Simulation summary

Crystal	Symmetry	Theory	Remark	Formation energy [eV/atom]
Pt2AgCu3	Pm, no. 6	revPBE	doubtful: it includes the strain energy of another functional's geometry	0.0